Computed values

Li4PbGeO6 (space group C2, #5) by DFT (r2SCAN) => r2SCAN gap without the coupling 2.85 eV